DFT results

Calculations on ordered Hg$_{0.25}$Cd$_{0.75}$Se (space group P-43m) (at 300 kelvin) with r²SCAN+rVV10 yield a median mean free path of heat carriers of 7.4 nm, a median velocity of the phonons responsible for heat conduction of 1.5 km s⁻¹ and a median lifetime of heat-carrying phonons of 5.6 ps.
With r²SCAN and r²SCAN+rVV10, we obtain for TlNbOBr$_{4}$ (space group C2) a highest LO frequency of the IR-active modes of 785 1/cm.
With r²SCAN, we obtain for Au$_{3}$SnP$_{7}$ (space group P2$_{1}$/m) a mean vibrational wavenumber of the Au sublattice of 76 1/cm, a mean vibrational wavenumber of the Sn sublattice of 126 1/cm and a mean vibrational wavenumber of the P sublattice of 316 1/cm.
With r²SCAN, we obtain for CuAuS$_{4}$ (space group P2/c) (at 300 kelvin) a lattice contribution to the thermal conductivity parallel to a of 7.9 W/(m·K), a lattice thermal conductivity along [010] of 4.5 W/(m·K) and a lattice thermal conductivity κ$_{l}$ in the c direction of 8.2 W/(m·K).
Calculations on Zr5CuBi3 (space group P63/mcm) with r²SCAN yield a vibrational contribution to the free energy at 50 K of 24 meV atom⁻¹, a vibrational contribution to the free energy at 100 K of 19 meV atom⁻¹, a vibrational contribution to the free energy at 200 K of -4 meV atom⁻¹, a vibrational contribution to the free energy at 298 K of -38 meV atom⁻¹, a vibrational contribution to the free energy at 600 K of -187 meV atom⁻¹ and a vibrational contribution to the free energy at 1000 K of -445 meV atom⁻¹.
Calculations on AgZnInF6 (space group P-31c) with r²SCAN (remark: without LO-TO splitting) yield a highest Γ-point phonon frequency of 476 1/cm.
With r²SCAN, we obtain for chromatite (calcium chromate) (at 600 kelvin) a cubic anharmonicity of the forces at classical thermal amplitudes as a percentage of the harmonic term of 20, a percentage contribution of four-phonon processes to the scattering of heat-carrying phonons of 26 and a percentage contribution of tunneling to thermal conductivity of 19.
With r²SCAN+rVV10, we obtain for NdBr3 (space group Cmcm) an rms vibrational amplitude of neodymium along a single axis at T = 0 K of 0.038 Å and an rms vibrational amplitude of bromine along a single axis at T = 0 K of 0.047 Å.
Calculations on sodium tetrafluoroberyllate (space group P2$_{1}$/c) with r²SCAN yield a wavenumber of the most intense infrared band of 775 1/cm, a maximum IR mode intensity of 393 km/mol, a total intensity of the IR-active modes of 1750 km/mol and a highest LO frequency of the IR-active modes of 948 1/cm.
Calculations on GaCr$_{5}$Se$_{8}$ (space group F-43m) with r²SCAN yield an rms vibrational amplitude of gallium along a single axis at T = 0 K of 0.043 Å, an rms vibrational amplitude of chromium along a single axis at T = 0 K of 0.044 Å and an rms vibrational amplitude of selenium along a single axis at T = 0 K of 0.041 Å.
Calculations on Eu2BrClF2 (space group P4mm) (at 300 K) with r²SCAN yield a lattice contribution to the thermal conductivity parallel to a of 2.5 W/(m·K), a lattice thermal conductivity along [010] of 2.5 W/(m·K) and a lattice thermal conductivity κ$_{l}$ in the c direction of 1.2 W/(m·K).
Calculations on CsCrV$_{2}$O$_{7}$ (space group P2/c) (at 300 kelvin) with r²SCAN+U yield a wavenumber below which vibrational modes carry 50% of the heat current of 67 1/cm and a wavenumber below which vibrational modes carry 90% of the heat current of 295 1/cm.
With HSE, we obtain for Mg$_{6}$Se$_{5}$S (space group C2/m) an optical dielectric constant of 5.69, a RI of 2.39, a refractive index anisotropy (Δn) of 0.004, a sub-gap reflectivity R of 0.168 and an electronic polarizability of 35.0 Å³ per formula unit.
With r²SCAN+SOC, we obtain for free holes in tetragonal stannous fluoride an absolute Seebeck coefficient S(T = 900 K) at doping level N = 1e+18 cm⁻³ of 696 uV/K, an absolute Seebeck coefficient S(T = 900 K) at doping level N = 1e+19 cm⁻³ of 498 uV/K, an absolute Seebeck coefficient S(T = 900 K) at doping level N = 1e+20 cm⁻³ of 302 uV/K and an absolute Seebeck coefficient S(T = 900 K) at doping level N = 1e+21 cm⁻³ of 130 uV/K.
Calculations on As2Se2S (space group C2/m) with r²SCAN+rVV10 yield an As–S nearest-neighbor distance of 2.31 Å and an As–Se nearest-neighbor distance of 2.44 Å.
With HSE06+SOC, we obtain for electrons as charge carriers in monoclinic yttrium borate a maximum S²σ/τ at room temperature of 14 ×10¹⁰ W/(m K² s), a maximum S²σ/τ at 600 K of 26 ×10¹⁰ W/(m K² s) and a maximum S²σ/τ at 900 K of 35 ×10¹⁰ W/(m K² s).